Crystal  Symmetry  System  Functional  Remark  Result
Ti8Pd  I4/mmm  -  r²SCAN  -  DOS within ~0.2 eV of EF 1.691 states/eV per atom
IrRh2P3I5Cl  Cm  -  rVV10  -  ΔEf -0.5 eV atom⁻¹
Nb₂BiKO₆  P4mm  -  LDA  -  DOS within ~0.2 eV of EF 0.365 states/eV per atom
CsCl-type cobalt aluminide  -  sheared by +3% between the [001] and [110] axes  r²SCAN  without LO-TO splitting  highest-frequency Γ mode without LO–TO splitting 370 cm^-1